Computed values

PBEsol+D3 gives La3Au3SbP2H3 (R3) a calculated Eg of 0.32 eV.
r2SCAN gives KNaTl2O2 (Cm) a low-frequency dielectric constant of 9.6.
PET-MAD-S 1.6 (machine-learned potential) predicts that TaVSn2 (Imm2) has a bulk modulus of 109 GPa.
r2SCAN predicts that AgLa2 (P4/mmm) has a density of states within about 0.2 eV of the Fermi energy of 1.285 states/eV per atom, an unscreened plasma energy averaged over polarisation directions of 3.784 eV, a basal-plane Drude plasma energy ħω_p of 4.088 eV, a free-carrier plasma energy in the c direction of 3.087 eV, a direction-averaged resistivity scaling figure of merit (ρ0λ) of 13.29 10⁻¹⁶ Ω m² and a basal-plane ρλ of 10.82 10⁻¹⁶ Ω m².